First-principles data

r²SCAN+U gives SrCrP2O8 (P-1) a net magnetic moment of 0.2 μB per atom.
r2SCAN predicts that Ca2Sr6Ba3 (C2/m) has a net magnetic moment of 0.0 μB per atom.